First-principles data

CuGa2Pd6 in P42/mnm, (3 0 1)-oriented surface by BEEF-vdW, on RPBE's structures => BEEF-vdW-computed energy of adsorption for OH 0.17 eV, BEEF-vdW-computed energy of adsorption for OOH 3.40 eV, BEEF-vdW adsorption energy difference (OH minus OOH) -3.23 eV
Ge2Ti3Zr in I4mm, (0 0 1)-oriented surface by BEEF-vdW, on RPBE's structures => BEEF-vdW-computed energy of adsorption for OH -1.83 eV, adsorption energy ΔE_Cl calculated with the BEEF-vdW functional -2.44 eV, chlorine adsorption energy minus OH adsorption energy calculated with the BEEF-vdW functional -0.61 eV